Simulation summary

[ωB97M-V/SMD//B3LYP-D4] aqueous cleavage of the Si-O bond of Si(OH)2-O in the ring Si(OH)2O(SiH2O)3 (a cluster model of SiO2) by HF, explicit solvation by 3 further H2O, 1 mol dm⁻³ etchant, by an associative mechanism (remark: this method missed its lab check): ΔEel(separated reactants → TS1, Si–F formation + 3 H transfers) = -8.7 kJ mol⁻¹, Eel(INT1, adduct) − Eel(separated reactants) = -51.4 kJ mol⁻¹, Eel(TS2, H transfer) − Eel(separated reactants) = -38.4 kJ mol⁻¹, Eel(INT2, adduct) − Eel(separated reactants) = -38.3 kJ mol⁻¹, electronic energy change from the separated reactants to transition state 3 (hydrogen transfer) = -21.6 kJ mol⁻¹